Calculated properties

Compound, Symmetry, Case, Theory, Remark, Result
CoNi2Si6, I4/mmm, "(100) surface, 5.7 Å film", PET-OMAD-S (machine-learned potential), -, surface energy 1.7 J/m²
AlBN2, "Cm, no. 8", -, r2SCAN meta-GGA, -, volume 9 Å³ per atom
ZnSiCS, -, "(11-20) film, about 8 Å thick (on the ordered crystal's own axes), with O for the outermost S", DFT (PBE), -, ionization potential 4.5 eV
L12 MnNi3, -, "neutral carbon interstitial (C(i)), 32-atom simulation cell", DFT (PBEsol), doubtful, density of states within about 0.4 eV of the Fermi level 0.860 states/eV per atom; spin polarisation near the Fermi level 16.76 %